DFT results

Compound	System	Theory	Result
initial intermediate in aqueous-phase Si–Ge bond breaking by HF$_{2}$⁻ in the Si(OH)F$_{2}$–GeH$_{3}$ cluster model of SiGe	3 further explicit waters, etchant at 1 mol/L, associative path; at this point: adduct	B3LYP-D4/C-PCM	length of the Si–Ge bond to the leaving group 2.395 Å
the second transition state in the aqueous oxidation of the Si-Ge bond of SiH(GeH3)(OH)-GeH3 (a cluster model of SiGe) by H2O2 with NH3	3 further explicit waters, etchant at 1 mol/L, its parts already together, multistep oxidation; at this point: Ge-O forms, Si-Ge breaks, O-O breaks and H transfer	B3LYP-D4/C-PCM	length of the Si–Ge bond to the leaving group 2.568 Å; magnitude of the imaginary frequency ν‡ 409 cm-1
second transition state (TS2) of Si–Ge bond oxidation by H$_{2}$O$_{2}$ in water, Si(OH)$_{3}$–Ge(GeH$_{3}$)$_{3}$ SiGe model cluster	3 further explicit waters, etchant at 1 mol/L, multistep oxidation; at this point: Ge-O forms, Si-Ge breaks, O-O breaks and H transfer	B3LYP-D4/C-PCM	length of the Si–Ge bond to the leaving group 2.540 Å; magnitude of the imaginary frequency ν‡ 159 cm-1
first TS of aqueous H$_{2}$SO$_{5}$-mediated Si-Ge bond oxidation in the SiGe model cluster Si(OH)$_{3}$-GeH$_{3}$	3 further explicit waters, etchant at 1 mol/L, its parts already together, multistep oxidation; at this point: Si-O forms and 2 H transfers	B3LYP-D4/C-PCM	length of the Si–Ge bond to the leaving group 2.381 Å; magnitude of the imaginary frequency ν‡ 75 cm-1; incipient Si–O bond length 2.305 Å; ∠(incoming group···central atom–leaving group) 86 degrees
third transition state in the aqueous oxidation of the Si-Ge bond of SiH(OH)2-GeH3 (a cluster model of SiGe) by H2O2 with HF	3 further explicit waters, etchant at 1 mol/L, its parts already together, multistep oxidation; at this point: Ge-O forms, Si-Ge breaks, O-O breaks and H transfer	B3LYP-D4/C-PCM	length of the Si–Ge bond to the leaving group 2.526 Å; magnitude of the imaginary frequency ν‡ 465 cm-1